Computed values

Ir1 Pt1 Te3 (space group R-3m, #166) by vdW-DF3-opt2 -> volumetric mass density 10.73 g cm⁻³, formation energy with respect to competing phases 55 meV/atom, total density of states (TDOS) at E$_F$ 0.58 per eV per atom
Sb4 Te3 (space group R-3m, #166) by LDA -> volumetric mass density 6.81 g cm⁻³, formation energy with respect to competing phases 1 meV/atom, total density of states (TDOS) at E$_F$ 0.05 per eV per atom
Mg2 Pt1 Si1 (space group P6$_3$/mmc, #194) by r2SCAN -> spin polarization P of the electric current (P < 0 for minority spin) 0.00 %, lowest intraband plasma frequency over all polarization directions 2.55 eV, highest Drude plasma frequency along any direction 5.43 eV, bulk resistivity times mean free path, ρ$_{0λ}$ 20.1 10⁻¹⁶ Ω m², best-axis ρλ product 15.2 10⁻¹⁶ Ω m², product of bulk resistivity and mean free path along the least favourable axis 55.1 10⁻¹⁶ Ω m²
Nb1 Si1 Zr1 (space group I4/mmm, #139), spin-orbit: if heavy by linear response in r2SCAN -> dimensionless e-ph coupling constant 0.34
Au2 Sn1 Tm2 (space group P4$_2$/mnm, #136) by r2SCAN (remark: 4f moments left out) -> net magnetic moment μ 0.0 μB per atom
C3 F2 Nd6 (space group C2/m, #12) by HSE06 (remark: 4f moments left out) -> net magnetic moment μ 0.0 μB per atom
B2 Ba3 O12 Ti3 (space group P31m, #157) by G0W0 with spin-orbit coupling -> theoretical E$_{gap}$ 4.7 eV
Ca2 Cu2 Ga1 (space group Immm, #71) by r2SCAN -> E$_{form}$ -0.3 eV/atom
Ir2 Sn1 Sr2 (space group Immm, #71), element: Sn by r2SCAN+rVV10 -> maximum isomer shift difference Δδ between ¹¹⁹Sn sites 0.00 mm/s, ¹¹⁹Sn QS 1.39 mm/s
Be1 Cd1 P4 Sn2 (space group I-4, #82) by Boltzmann equation in r2SCAN -> proportion of κ$_L$ due to wave-like phonon tunnelling at 300 K (Boltzmann equation, r2SCAN) 0.28 %, highest-to-lowest directional ratio of lattice thermal conductivity κ$_l$ at 300 K obtained by solving the BTE with r2SCAN force constants 1.08, lowest principal lattice thermal conductivity at 300 K from the phonon Boltzmann equation with r2SCAN force constants 17.21 W/(m·K), mean phonon Γ/ω at 300 K (r2SCAN BTE) 0.54 %, orientationally averaged κ$_{lat}$ at 300 K from r2SCAN 18.1 W/(m·K)
Ga1 Mg2 N4 Sb1 (space group Pmn2$_1$, #31) by G0W0@r2SCAN (with r2SCAN's spin-orbit coupling added) -> theoretical min. direct gap (G0W0, incl. SOC) 3.01 eV, theoretical ΔE$_g$ (direct minus fundamental, SOC-corrected G0W0) 0.00 eV
Ge1 Ru7 (space group Cmmm, #65) by r2SCAN -> volumetric mass density 11.82 g cm⁻³, formation energy with respect to competing phases 147 meV/atom, E$_{coh}$ 5.92 eV/atom, total density of states (TDOS) at E$_F$ 0.78 per eV per atom
CdCo$_2$O$_4$ spinel by r2SCAN -> E$_{form}$ -1.3 eV/atom
B6 Ta4 Ti1 (space group Cmmm, #65), (1 1 1)-oriented surface by r2SCAN -> work function Φ 4.3 eV
K2 Mg1 Mo4 O16 Zr1 (space group C2/m, #12), (1 0 0)-oriented surface by r2SCAN+rVV10 -> valence band maximum below the vacuum level 6.8 eV
Mg2 O3 V1 (space group P-3m1, #164), temperature: 300, mass of: Mg, mass: 40.1 by Boltzmann equation in r2SCAN+U, with Mg's mass set to 40.1 (remark: without scattering by spins) -> b-axis κ$_L$ at 300 K (r2SCAN+U, phonon BTE, one element's mass altered) 25.31 W/(m·K), κ$_{ph}$ ∥ c (300 K, phonon BTE, r2SCAN+U, mass of one atomic species changed) 28.23 W/(m·K)